Calculated properties

We ran r2SCAN on Ti2B2O in P-6m2 and found that its density is 4.89 g/cm³, its ΔE vs. competing phases is 67 meV/atom, its cohesive energy Ec is 6.64 eV atom⁻¹ and its Fermi-level density of states is 0.11 per eV per atom.
We ran r2SCAN on BaY2PdO5 in P4/mbm and found that its density is 6.68 g/cm³, its ΔE vs. competing phases is -2 meV/atom and its cohesive energy Ec is 6.13 eV atom⁻¹.
We ran r²SCAN+rVV10 on LTB in I4_1cd and found that its density is 2.48 g/cm³, its ΔE vs. competing phases is 0 meV/atom and its cohesive energy Ec is 6.34 eV atom⁻¹. As measured, it has a density of 2.439 g/cm³ (tetragonal (4mm), single crystal).
We ran r²SCAN+D4 on HgBrF in Pmmn and found that its density is 6.94 g/cm³ and its ΔE vs. competing phases is 18 meV/atom.
We ran r²SCAN+rVV10 on TcAlSi in C2/m and found that its density is 6.37 g/cm³, its ΔE vs. competing phases is 33 meV/atom and its cohesive energy Ec is 5.72 eV atom⁻¹.
We ran PBEsol on Bi4Se3 in R-3m and found that its density is 8.60 g/cm³ and its Fermi-level density of states is 0.06 per eV per atom.
When SrAlSi in P-6m2 is calculated with r²SCAN+rVV10, the density is 3.20 g/cm³, the ΔE vs. competing phases is -40 meV/atom, the cohesive energy Ec is 3.98 eV atom⁻¹ and the Fermi-level density of states is 0.38 per eV per atom.
When LaPd in Cmcm is calculated with r²SCAN+rVV10, the density is 8.10 g/cm³, the ΔE vs. competing phases is -61 meV/atom, the cohesive energy Ec is 5.16 eV atom⁻¹ and the Fermi-level density of states is 0.69 per eV per atom.